Calculated properties

- wurtzite AlN (P63mc), Ga on Al's site next to Si on Al's site, charge -1: r2SCAN meta-GGA (remark: such values missed their lab check) initial-state N 1s binding-energy shift from the perfect crystal (one atom 1.1 Å from the defect's centre) -0.74 eV, initial-state N 1s binding-energy shift from the perfect crystal (one atom 2.1 Å from the defect's centre) 0.44 eV, initial-state N 1s binding-energy shift from the perfect crystal (mean over 2 atoms 2.6 Å from the defect's centre) -0.54 eV, initial-state N 1s binding-energy shift from the perfect crystal (mean over 2 atoms 2.9 Å from the defect's centre) 0.32 eV, initial-state N 1s binding-energy shift from the perfect crystal (one atom 4.1 Å from the defect's centre) -1.88 eV, initial-state N 1s binding-energy shift from the perfect crystal (one atom 4.5 Å from the defect's centre) -0.22 eV
- hexagonal BN, pair made of substitutional Be on the B site and N on the B site, using measured cell parameters, net charge -1: r2SCAN meta-GGA (remark: such values missed their lab check) initial-state N 1s binding-energy shift from the perfect crystal (one atom 0.8 Å from the defect's centre) -1.03 eV, initial-state N 1s binding-energy shift from the perfect crystal (one atom 1.3 Å from the defect's centre) 2.58 eV, initial-state N 1s binding-energy shift from the perfect crystal (one atom 1.9 Å from the defect's centre) 0.27 eV, initial-state N 1s binding-energy shift from the perfect crystal (one atom 2.0 Å from the defect's centre) -2.46 eV, initial-state N 1s binding-energy shift from the perfect crystal (one atom 2.6 Å from the defect's centre) 0.40 eV, initial-state N 1s binding-energy shift from the perfect crystal (one atom 2.7 Å from the defect's centre) -2.41 eV
- GaN, pair made of substitutional Al on the Ga site and substitutional Li on the Ga site, charge state -2: r2SCAN meta-GGA (remark: such values missed their lab check) initial-state N 1s binding-energy shift from the perfect crystal (one atom 1.1 Å from the defect's centre) -2.14 eV, initial-state N 1s binding-energy shift from the perfect crystal (mean over 2 atoms 2.5 Å from the defect's centre) -0.91 eV, initial-state N 1s binding-energy shift from the perfect crystal (mean over 2 atoms 2.6 Å from the defect's centre) -1.83 eV, initial-state N 1s binding-energy shift from the perfect crystal (one atom 3.3 Å from the defect's centre) -0.85 eV, initial-state N 1s binding-energy shift from the perfect crystal (one atom 3.4 Å from the defect's centre) -1.81 eV
- β-Si3N4 (P63/m), Hf on Si's site next to Si on N's site, charge +3, on the N site with 3 Si at 1.73 to 1.74 Å: r2SCAN meta-GGA (remark: such values missed their lab check) initial-state N 1s binding-energy shift from the perfect crystal (one atom 3.4 Å from the defect's centre, the higher in value of 2 sorts there) 1.76 eV, initial-state N 1s binding-energy shift from the perfect crystal (one atom 4.5 Å from the defect's centre) 3.14 eV